First-principles data

[hybrid DFT (HSE06)] chalcopyrite CuAlSe₂ in I4̄2d, No. 122: calculated minimum direct band gap = 2.28 eV, density = 4.70 g/cm^3, energy above the convex hull of competing phases = -77 meV/atom [experimental value: band gap 2.7 eV (chalcopyrite, direct), density 4.7 g/cm³ (chalcopyrite)]
[DFT (r2SCAN)] Sc₃TiO₆ in P2₁/m, No. 11 (remark: with most of the surface rearranged): equilibrium crystal shape (ECS) elongation = 1.27, equilibrium crystal shape (ECS) flatness = 1.123, proportion of the equilibrium particle surface occupied by the dominant facet type = 33 %, area-weighted mean surface energy from the Wulff construction = 1.10 J/m2, formation energy at a particle size of 5 nm = -3.467 eV/atom
[r2SCAN+U] Sc2VO5 in P1 (remark: the magnetic order is undecided): net spin moment = 0.12 μB/atom
[DFT (r2SCAN)] TmMgGa in P-62m: shear modulus of elasticity = 57 GPa, Young's modulus = 134 GPa
[hybrid DFT (HSE06)] GaV₃O₉ in C2/c, No. 15: calculated minimum direct band gap = 4.14 eV, density = 3.08 g/cm^3, energy above the convex hull of competing phases = -20 meV/atom
[DFT (r2SCAN)] (0001) ordered W₀.₈₇₅Mo₀.₁₂₅ surface in R3̄m, No. 166: work function = 4.12 eV
[DFT (r2SCAN)] LaRuGe in P4/nmm, No. 129 (remark: another defect is cheaper): formation energy of the most stable exchange antisite pair = 3.34 eV
[DFT (r2SCAN)] (202̄5) Nb₂W₃Mo₂ surface in R3̄m, No. 166: surface energy σ = 3.37 J/m2
[G0W0 with spin-orbit coupling] fluorite HfO₂: calculated energy gap = 5.84 eV [experimental value: HfO2 (phase not stated): band gap 5.6 eV (approximate, gate dielectric)]
[r2SCAN+U, at the ground state's structure] SrAl₂Se₄ in Cccm, No. 66: estimated energy separation from the Ce³⁺ 5d state to the conduction band minimum = 1.57 eV
[DFT (r2SCAN)] MgAl₁₀O₁₆ in R3m, No. 160: average volume per atom = 9.3 Å³/atom
[DFT (r2SCAN)] Ba₄Au₇AlF₃₂ in P1, No. 1: shear modulus of elasticity = 10 GPa, Young's modulus = 28 GPa